Calculated properties

Compound; Symmetry; System; Method; Remark; Result; experimental value
BaF6Pb2; No. 71; -; r²SCAN+rVV10; -; effective mass of electrons 0.80 m0; -
AuRbS; No. 187; -; MS2; -; computed band gap 0.00 eV; -
Bi2Ga3In2P3; No. 160; -; DFT (PBEsol); -; bulk modulus B 55 GPa; -
Zr2WN3; Immm; -; AM05; doubtful: it includes the strain energy of another functional's geometry; heat of formation -1.21 eV atom⁻¹; -
CsRbCu2BrCl3; Cm; -; HSE06+BSE; -; "ground-state direct-exciton binding energy 0.873 eV; optical gap (lowest bright exciton) 2.400 eV"; -
Ag2GaS4Sc; No. 82; -; DFT-LDA; -; effective mass of electrons 0.86 m0; -
ordered In0.25Al0.75; No. 65; -; r²SCAN+SOC; -; electronic density of states near the Fermi level (within about 0.2 eV) 0.395 states/eV per atom; -
KLaGe2O6; Imm2; -; DFT (PBEsol); -; volume per atom 11.0 Å3/atom; -
Zr2Co; I4/mmm; -; WC; -; net spin moment 0.23 μB/atom; -
Ag2HgGeS4; I-42m; -; BLYP+D3(BJ); -; computed band gap 0.19 eV; -
HfPt3S8; P-3m1; -1.5% biaxial strain in the (0001) plane; rVV10; -; "elastic strain energy 5.476 meV atom⁻¹; average in-plane stress (σxx + σyy)/2 (tensile > 0) -2.925 GPa"; -
Ag2GeS4Zn; No. 121; -; DFT-LDA; -; heat of formation -0.43 eV atom⁻¹; Ag2GeS4Zn (phase not stated): formation enthalpy = -448.9 kJ/mol (298.15 K, from equilibrium with GeS, Ge and ZnS, extrapolated from about 500 K, EMF of galvanic cells)